formula	space group	system	method	remark	ionization potential [eV]
Er3CuSnS7	P63	(10-10) surface, ending in S over S and Er, from the bulk band edges	r2SCAN	4f levels left out	5.75
BaTiOF4	Pbcm, orthorhombic	(010) facet, 3 F termination above Ba, from the bulk band edges	r2SCAN	-	6.82
SrGe2B2O8	Pnma, orthorhombic	(001) facet, SrO3 termination above 2 B, from the bulk band edges	HSE06	-	8.09
Cd2SnSiP4	I-4, tetragonal	(001) facet, a half layer of P termination above CdSi, from the bulk band edges	r2SCAN	-	5.83
Cs3Cr2Br9	P63/mmc	(10-10) surface, ending in half a plane of Cs over Br, from the bulk band edges	r2SCAN+U+rVV10	-	6.05
LaSiAs3	Pna21	(100) surface, ending in 2 As over Si, from the bulk band edges	r2SCAN	-	4.51
BaSn3O4	P-62c, hexagonal	(10-10) facet, Sn termination above 2 O, from the bulk band edges	r2SCAN	-	5.15
AgBSe2	P-1, triclinic	(01-1) facet, Se termination above Ag, from the bulk band edges	HSE06	-	5.41